CaMn4Ge6 (I-42m)
functional: PBEsol+DMFT
highest long-lived on-site d-electron moment in the paramagnetic (PM) phase: 1.251 Bohr magnetons
highest instantaneous on-site magnetic moment of the d electrons: 2.253 Bohr magnetons
quasi-particle mass in units of the bare band mass: 2.482

cubic Sc₂IrCo (Fm3̄m)
functional: PBEsol+DMFT
highest long-lived on-site d-electron moment in the paramagnetic (PM) phase: 0.384 Bohr magnetons
highest instantaneous on-site magnetic moment of the d electrons: 1.461 Bohr magnetons
quasi-particle mass in units of the bare band mass: 1.677